Computed values

We ran r²SCAN on Y3Ni2B2N3 [I4/mmm] and found that its N 2p orbital occupancy per atom is 4.1 and its occupied N 2p band center relative to the Fermi level is -4.10 eV.

We ran r²SCAN on PuCo₂Si₂ [I4/mmm] and found that its computed Eg (with SOC) is 0.00 eV.

We ran r²SCAN on TaAu₃ [Pmmn] and found that its real part of the dielectric constant at a wavelength of 633 nm is 2.8 and its imaginary part of the relative permittivity at 633 nm is 21.

When Ca₃Rh₄Sn₂ [C2/m] is calculated with r²SCAN, the CIE 1976 lightness is 78, the CIELAB red-green coordinate a* is 1, the b* (CIELAB color) is 3 and the C*ab is 3.

When tetraphosphorus hexasulfide [P2₁/c] is calculated with r2SCAN+rVV10, the P 3p orbital occupancy per atom is 3.0, the S 3p orbital occupancy per atom is 4.4 and the occupied S 3p band center relative to the valence band maximum is -3.07 eV.

We ran r2SCAN+rVV10 on Ag5PtCl12 [P-1] and found that its magnetic moment is 0.2 μB per atom.

When Cs₂Au₂Se₃ [C2/c] is calculated with r2SCAN+rVV10, the hole effective mass at 8° from the a* axis is 0.65 m_0, the hole eff. mass (8° from c) is 6.4 m_0 and the b-axis hole effective mass is 29 m_0.

When W₅MnIr₆ [Immm] is calculated with r²SCAN, the DOS at EF is 0.42 per eV per atom.

We ran r2SCAN+rVV10 on CsZn₅Cl₁₁ [C2/m] and found that its b-axis hole effective mass is 1.1 m_0, its hole effective mass at 3° from the a* axis is 2.2 m_0 and its hole eff. mass (3° from c) is 11 m_0.

We ran HSE06 on SrCaZnP₂ [Cmc2₁] and found that its computed VBM–CBM gap is 1.6 eV.

When ZnGa₆Al₁₂ [R3̄] is calculated with r²SCAN, the Zn 3d projected DOS at the Fermi level (states/eV per Zn atom) is 0.021, the Ga 4s projected DOS at the Fermi level (states/eV per Ga atom) is 0.089, the Ga 4p projected DOS at the Fermi level (states/eV per Ga atom) is 0.25 and the Al 3p projected DOS at the Fermi level (states/eV per Al atom) is 0.26.

We ran r²SCAN on Rh₅Ga₆ [Immm] and found that its Rh 4d orbital occupancy per atom is 8.4, its occupied Rh 4d band center relative to the Fermi level is -3.04 eV, its Ga 4s orbital occupancy per atom is 1.0, its occupied Ga 4s band center relative to the Fermi level is -7.83 eV, its Ga 4p orbital occupancy per atom is 2.0 and its occupied Ga 4p band center relative to the Fermi level is -4.47 eV.